DFT results

Zn3MoN4 (Pmn21), O substituting for N (site 2 of 3), 1 in 16 | vdW-DF-cx | total spin magnetic moment of the cell 0.903 μ_B | max. atomic spin moment ms 0.309 μ_B
trigonal scandium aluminum nitride ScAl2N3 (P3m1, trigonal), neutral Vac_N (site 4 of 6), 48-atom supercell | LDA (remark: doubtful) | total spin magnetic moment of the cell 0.112 μ_B | max. atomic spin moment ms 0.028 μ_B
manganese palladium oxide MnPdO4, N_O (next to 2 Mn and 1 Pd) in a sheet, 1 in every 24 substituted | PBEsol (remark: not the ground state) | total spin magnetic moment of the cell 17 μ_B | max. atomic spin moment ms 2.578 μ_B
hexagonal barium nickel oxide BaNiO3 (P6_3mc, hexagonal), Ti_Ba, 1 in every 6 substituted | PBEsol+SOC | total spin magnetic moment of the cell 2.002 μ_B | max. atomic spin moment ms 0.437 μ_B | largest orbital moment magnitude on any atom 0.031 μ_B
triclinic calcium thallium bromide CaTl2Br4 (P-1, triclinic), neutral H_i, 35-atom supercell | LDA (remark: doubtful: the moment doesn't fit the electron count, so bands are partly filled on this k-mesh) | total spin magnetic moment of the cell 0.634 μ_B | max. atomic spin moment ms 0.159 μ_B
chalcopyrite AlCuS2 (I-42d, tetragonal), Pt_Cu, 1 in every 8 substituted | r²SCAN+rVV10 | total spin magnetic moment of the cell 1 μ_B | max. atomic spin moment ms 0.454 μ_B
tetragonal intermetallic KNaMg2Bi2 (P4mm, tetragonal), neutral Vac_Mg, 24-atom supercell | r2SCAN (remark: doubtful: the moment doesn't fit the electron count, so bands are partly filled on this k-mesh) | total spin magnetic moment of the cell 0.667 μ_B | max. atomic spin moment ms 0.151 μ_B
tetragonal beryllium gallium aluminum selenide BeGaAlSe4 (I-4, tetragonal), neutral Vac_Al, 56-atom supercell | r²SCAN+D4 | total spin magnetic moment of the cell 3 μ_B | max. atomic spin moment ms 0.340 μ_B
orthorhombic ordered AlP0.5As0.5 (C222, orthorhombic), Sn_As (site 2 of 2), 1 in every 18 substituted | LDA (remark: doubtful) | total spin magnetic moment of the cell 0.937 μ_B | max. atomic spin moment ms 0.343 μ_B
triclinic Cd10SSe5Te4 (P1, triclinic), As_Te (site 1 of 4), 1 in every 8 substituted | r²SCAN+D3(BJ)-ATM (remark: doubtful: the moment doesn't fit the electron count, so bands are partly filled on this k-mesh) | total spin magnetic moment of the cell 0.556 μ_B | max. atomic spin moment ms 0.161 μ_B
monoclinic magnesium cadmium zinc sulfide Mg3CdZn4S8 (Cm, monoclinic), Cu_Mg (site 2 of 3), 1 in every 6 substituted | r2SCAN | total spin magnetic moment of the cell 0.936 μ_B | max. atomic spin moment ms 0.401 μ_B
monoclinic potassium sodium indium phosphide K2NaInP2 (C2/c, monoclinic), C_P, 1 in every 8 substituted | PBEsol | total spin magnetic moment of the cell 1 μ_B
orthorhombic calcium fluoride CaF2 (Pnma, orthorhombic), Rh_Ca, 1 in every 8 substituted | r2SCAN | total spin magnetic moment of the cell 3 μ_B | max. atomic spin moment ms 2.375 μ_B
MgZnSe2 (Cm), Ni substituting for Zn (site 1 of 2), under +0.8% of biaxial strain in the (10-10) plane ({211} on the underlying cubic axes), 1 in 8 | PBEsol | total spin magnetic moment of the cell 2 μ_B | max. atomic spin moment ms 1.170 μ_B
chalcopyrite MgSiP2 (I-42d, tetragonal), Ru_Mg, 1 in every 10 substituted | PBEsol | total spin magnetic moment of the cell 1.999 μ_B | max. atomic spin moment ms 0.844 μ_B
tetragonal iron gallium silicide Fe2GaSi (P4/mmm, tetragonal), Co_Fe, 1 in every 16 substituted | BEEF-vdW (remark: doubtful) | total spin magnetic moment of the cell 0.002 μ_B
triclinic rubidium rhodium fluoride Rb3RhF6 (P-1, triclinic), neutral Vac_F (site 1 of 3), 30-atom supercell | LDA | total spin magnetic moment of the cell 1 μ_B | max. atomic spin moment ms 0.776 μ_B
orthorhombic PbB4O7 (Pmn2_1, orthorhombic), Ga_Pb, 1 in every 4 substituted | r²SCAN+rVV10 | total spin magnetic moment of the cell 1 μ_B | max. atomic spin moment ms 0.267 μ_B
orthorhombic GeO2 (Ama2, orthorhombic), P_O (site 2 of 3), 1 in every 24 substituted | LDA | total spin magnetic moment of the cell 1 μ_B | max. atomic spin moment ms 0.916 μ_B
rhombohedral lithium lanthanum iron oxide LiLa2FeO6 (R-3, rhombohedral), Pb_Fe, 1 in every 4 substituted | PBEsol (remark: not the ground state) | total spin magnetic moment of the cell 10 μ_B | max. atomic spin moment ms 2.219 μ_B
monoclinic magnesium vanadium oxide MgV2O6 (C2/m, monoclinic), Ti_V, 1 in every 12 substituted | r2SCAN | total spin magnetic moment of the cell 0.996 μ_B | max. atomic spin moment ms 0.479 μ_B
monoclinic indium gallium aluminum arsenide InGaAl4As6 (Pm, monoclinic), neutral Ga_As (site 5 of 6), 24-atom supercell | AK13 (remark: doubtful) | total spin magnetic moment of the cell 2 μ_B
LuVO4 (C2/c), In substituting for V, 1 in 4 | r²SCAN+D3(BJ)-ATM | total spin magnetic moment of the cell 2 μ_B | max. atomic spin moment ms 0.617 μ_B
t-HfO2, W_Hf, 1 in every 16 substituted | r²SCAN+D3(BJ)-ATM | total spin magnetic moment of the cell 2 μ_B | max. atomic spin moment ms 1.119 μ_B